Calculated properties

r²SCAN+rVV10 run on 0.5 ML O(3-fold hollow)/Mo(110)-(2×1), C atom (bonded to H, 2 C and Ru; one of 4 alike) of intact adsorbed tricarbonyl(1,3-cyclohexadiene)ruthenium, coverage = 0.89/nm2 (remark: a bond of the surface opens) finished: vertical distance above the highest heavy atom of the adsorbate-free surface = 3.4 Å
DD-PBE0 on HSE06 geometries run on m-HfO2, (Cu_i–La_Hf) defect complex, q = -1, S = 1/2, approximately C1 symmetry (remark: this charge is never the stable one) finished: integrated spin density summed over all Cu sites = 0.27 electrons, integrated spin density summed over all Hf sites = 0.36 electrons, integrated spin density summed over all La sites = 0.00 electrons, integrated spin density summed over all O sites = 0.37 electrons
r²SCAN run on amorphous multicomponent oxide with In, Ga and Zn cations in a mole ratio of 1:2:1, O atom (bonded to 2 Ga and 1 Zn; 3.01 Å from the defect) at an O vacancy (charge 0; the missing O was bonded to 2 In, 1 Ga and 1 Zn; nearest metals Zn at 1.7 Å, In at 2.1 Å, In at 2.1 Å, Ga at 2.5 Å and In at 3.3 Å) (remark: not checked against measurements; a learned potential made the glass; with the core hole its sign may differ) finished: ΔEB(O 1s, initial state) with respect to the pristine-film O average = -0.22 eV, initial-state contribution to the O 1s binding energy shift, referenced to the same atom with no defect present = -0.15 eV
r²SCAN+rVV10 run on bare (111)-oriented palladium surface, C atom (bonded to H and 2 C, and to Pd of the surface) of intact adsorbed acetylacetone (enol), coverage = 0.95/nm2 finished: d_C-H = 1.09 Å, shortest C–C bond = 1.43 Å, largest bonded C–C distance = 1.46 Å, distance from adsorbate C to the bonded surface Pd atom = 2.23 Å, vertical distance above the highest heavy atom of the adsorbate-free surface = 2.1 Å
harmonic transition-state theory on rev-vdW-DF2 run on HCl(a) → Cl(a) + H(a) step on a tetragonal WSi2(112) slab with Si termination and a pre-existing F adlayer of 12.1 atoms per nm², supercell area of 1.24 nm² (remark: this method missed its lab check on clean surfaces' barriers; the layer has a lower arrangement that the search missed; the surface itself rearranges; the layer rearranges into a higher form than its reference, and a lower one may exist; the search may have missed a lower arrangement of the layer; may include a further rebuilding of the surface; the saddle is mainly another motion than the bond's breaking) finished: log10(sr) at 300 °C, with sr the reactive sticking coefficient without blocking by the layer = -7.7
RPBE on rescaled r²SCAN geometries run on one additional N atom incorporated in an amorphous Ru37Ta37N26 matrix, in one cell, at the highest saddle of the easiest endless path, with nearby atoms Ta 1.93, Ru 1.98, Ta 2.12 Å away, without zero-point energy (remark: not checked against measurements; exchange with the host's own atoms wasn't searched, and may be easier; for H in metallic glasses such barriers are mostly above the measured ones; a learned potential made the glass) finished: activation energy for permeation per atom relative to N2 gas = 1.28 eV, Ea,diff = 2.12 eV
r²SCAN on r²SCAN+rVV10 geometries run on vacuum-separated ZrO2 (001) slab containing 6 cation planes and constructed from the non-centrosymmetric orthorhombic structure (space group Pca2_1), c-axis polarization, 1×2 cell (53 Å²) containing 1 O vacancy and 1 Mg in place of Zr, the dopants in the outermost cation plane on the P− side, with 2 OH⁻ adsorbed on P+ and 2 H⁺ on P− (remark: not checked against measurements; sensitive to the arrangement of H) finished: change in vacuum-level offset upon doping (positive-polarization face minus negative-polarization face) = -1.04 eV
PBEsol ΔSCF on r²SCAN+rVV10 geometries run on clean a-Al2O3 slab, O atom (bonded to H and C; donating an H bond to O) of intact adsorbed acetic acid, coverage = 0.90/nm2 (remark: one small patch, and a learned potential made the glass; at best metastable, as a reacted form is lower) finished: EB(O 1s) (adsorbate-free surface E_vac = 0, calibrated to one experimental line) = 539.93 eV, XPS chemical shift of O 1s from the substrate component = 3.04 eV
r²SCAN-D4/SMD//B3LYP-D4 run on the aqueous oxidation of the Si-H bond of SiH(NH2)2-H (a cluster model of hydrogen-rich nitride or polysilazane) by peracetic acid, 3 further explicit waters, etchant at 1 mol/L, multistep oxidation (remark: this method missed its lab check; no saddle was found, so a constrained structure stands in for it; in ωB97M-V/SMD it lies below a neighboring minimum, so is no barrier from that side) finished: Gibbs free energy of the first transition state (Si-O bond formation) relative to the separated reactants at 25 °C = 20.0 kJ/mol
r²SCAN run on zircon-type HfSiO4, Mn_Hf, μ_tot(q = +2) = 5 μB, μ_tot(q = +1) = 4 μB (remark: the spin is unsure; one charge would lose its carrier to a band; such values missed their lab check) finished: reorganisation energy λ for q = +1, starting at the q = +2 equilibrium geometry = 1.20 eV
TASK on r²SCAN geometries run on Ga:MgZnO2 (Pmc2₁) at [Ga] = 6.6×10²⁰ cm⁻³, i.e. 3.12% of the Mg sites, ordered alloy phase, periodic dopants in the neutral charge state, undoped r2SCAN lattice vectors, spin-orbit effects omitted (remark: not checked against measurements) finished: Fermi level relative to the conduction band minimum of the undoped host at the same electron concentration with a jellium background = 0.691 eV
PBE0-D3(BJ)//ωB97X-D3(BJ) run on formation of WH(SH)(CO)5 from W(CO)5 and H2S by gas-phase oxidative addition (remark: the same calculation in ωB97M-V missed its lab check on transition metals' reaction enthalpies; the path may end in a higher isomer of the product) finished: H(products) − H(reactants) at 298 K = -70.8 kJ/mol
r²SCAN+rVV10 run on low-cristobalite SiO2(101) with surface fluorine at an areal density of 4.9 nm⁻², N atom (in C2H6N; bonded to 2 C, and to Si of the surface) of reacted ZrCp(NMe2)3 (split into C9H17FN2Zr (with F from the slab, with no bond to the surface) and C2H6N (on Si)), coverage = 0.61/nm2 (remark: other products may be lower) finished: smallest bond length d(N–C) = 1.45 Å, longest N–C bond length = 1.46 Å, distance from adsorbate N to the bonded surface Si atom = 1.68 Å, vertical distance above the highest heavy atom of the adsorbate-free surface = -0.2 Å
HSE06 on r²SCAN geometries run on GaAs (F-43m), interstitial Li at the Ga core of the Lomer edge dislocation, Burgers vector 1/2⟨110⟩, line along ⟨110⟩, glide plane (001), core structure: 5/7 ring, one defect per 16.0 Å of line (remark: not checked against measurements; the crystal between the cell's cores is strongly sheared) finished: thermodynamically stable defect charge state at the core, EF at 47% of the band gap above the VBM = 1 e, most stable charge state in the bulk with the Fermi level 47% of the way up the gap = 1 e
rev-vdW-DF2//r²SCAN+rVV10 run on adsorbate-free TiN(100), etch step CF4(g) → CF3 (on 2 Ti) + F (on 1 Ti) (CF4 breaking its C-F bond), 1.16 nm² supercell (remark: not checked against measurements) finished: reactant adsorption energy before reaction (negative means binding) = -0.20 eV, ΔE_rxn (separated reactants → product) = -2.23 eV
HSE run on Ga vacancy near the interface of Al2O3 on In0.5Ga0.5As(001) with As surface termination, depth 2.4 Å in In0.5Ga0.5As from interface 2, the lower (001) In0.5Ga0.5As face, As-terminated, in contact with Al2O3, bonded to 4 As (remark: one site in one model; one charge is only metastable; the defect moves or rebonds away from this site; not converged with the cell's size; this method missed its lab check) finished: Et − Ev (+3/+1), a-Al2O3 = 3.51 eV, depth of the (+3/+1) defect level below the conduction band edge of amorphous Al2O3 = 1.93 eV, (+2/+1) charge transition level above the VBM of In0.5Ga0.5As = -0.74 eV, depth of the (+2/+1) level below the In0.5Ga0.5As conduction band minimum = 1.26 eV, Et − Ev (+2/+1), a-Al2O3 = 2.84 eV, depth of the (+2/+1) defect level below the conduction band edge of amorphous Al2O3 = 2.60 eV
r²SCAN+rVV10 run on pristine rutile SnO2(110) after adsorption of 1.6 HF/nm², 1.29 nm² supercell (remark: sensitive to the slab's thickness) finished: average Bader charge, before surface modification, on surface Sn atoms that receive 1 added F = 2.53 e, mean Bader charge of surface Sn bonded to 1 added F, after modification = 2.64 e, average initial length of the Sn–O back bonds left unbroken by the modification, for surface Sn atoms that bond to 1 added F = 2.035 Å, mean interatomic distance along intact Sn–O back bonds in the modified surface, for surface Sn binding 1 added F = 2.080 Å
r²SCAN run on ZnO, (V_Zn–Ag_Zn) defect complex, μ_tot(q = -1) = 0 μB, μ_tot(q = -2) = 1 μB (remark: from an extrapolated curve; such barriers missed their lab check, and real ones can be far lower) finished: classical hole capture barrier at charge -2 from the configuration coordinate diagram = 0.10 eV
HSE06 on r²SCAN geometries run on amorphous multicomponent oxide with In, Ga and Zn cations in a mole ratio of 5:1:3, Zn atom (bonded to 5 O; 3.63 Å from the defect) at an O vacancy (charge 0; the missing O was bonded to 1 In, 1 Ga and 1 Zn; nearest metals Ga at 1.4 Å, Zn at 1.6 Å, In at 2.1 Å, Zn at 3.3 Å and Zn at 3.4 Å) (remark: such values missed their lab check; a learned potential made the glass) finished: zinc-67 quadrupolar coupling C_Q = 22.6 MHz
r²SCAN+rVV10 run on isolated Sn adatom on Cu(110) finished: ΔEex (exchange with a surface atom) = 0.238 eV
HSE run on 4H-SiC, (Ti_Si–Be_Si) defect complex, ground-state structure at each charge state q (remark: the spin is unsure; not checked against measurements) finished: lowest eigenvalue of the elastic dipole tensor in charge state 0 (positive for lattice expansion) = 1.6 eV, intermediate eigenvalue of the elastic dipole tensor in charge state 0 (positive for lattice expansion) = 6.2 eV, elastic dipole tensor, max. principal value (q = 0, > 0 for expansion) = 10.0 eV
HSE run on AlN, (V_N–Zn_Al) defect complex, μ_tot(q = 0) = 0 μB, μ_tot(q = -1) = 1 μB (remark: such values missed their lab check) finished: FWHM at 0 K of the luminescence from hole capture by a centre of charge -1 = 0.53 eV
RPBE//rev-vdW-DF2 run on cyclo[CH2CH2CH2CH2CH]* on Pt(111) (remark: the same calculation in rev-vdW-DF2 missed its lab check) finished: reaction energy of formation from gaseous CH4 and gaseous H2 = 4.93 eV
HSE run on near-interface In_Hf in an a-HfO2/a-InGaZn4O7 stack, 6.0 Å from interface 2 into the amorphous HfO2 layer, 6 O neighbours, Fermi level at the valence-band maximum of amorphous InGaZn4O7, elemental references tetragonal In and hcp Hf (remark: one site in one model; a hybrid's energy for a metal is a doubtful reference; not checked against measurements) finished: formation energy for a defect charge of +1 = 6.14 eV, formation energy for a defect charge of 0 = 8.21 eV, formation energy for a defect charge of -1 = 9.49 eV